First-principles data

crystal; symmetry; system; theory; specific surface energy [J m⁻²]
BaRu2O6; P-31m; (10-12) surface; r2SCAN; 0.8
Mn3Co4Ge; R-3m; (01-12) surface; r2SCAN; 2.4
Na3AgS2; R-3c; (01-12) surface; r2SCAN; 0.4
tantalum digermanide (TaGe2); P6222, hexagonal; (11-21)-oriented surface; PBEsol; 1.6
Mg4CdTe5; R3m; (11-23) surface; r2SCAN; 0.4
GaAuSm; Pnma, orthorhombic; (100)-oriented surface; r2SCAN; 1.3
CrGaO3; C2/c, monoclinic; (201)-oriented surface; r2SCAN+U; 1.4
GaTaO4; Pnc2; (110) surface; r2SCAN; 1.4